crystal  space group  case  functional  electronic density of states near the Fermi level (within about 0.4 eV) [states/eV per atom]
TaNb$_2$C$_3$  C2/m, no. 12  Immm order  PBEsol+SOC  0.357
MoSeTe  Pm, no. 6  -  rSCAN  0.304